| Crystal | Symmetry | Functional | Formation energy per atom [eV per atom] |
|---|---|---|---|
| hexagonal Lu4SnC2Sb | P-6m2, No. 187 | DFT-PBEsol | -0.70 |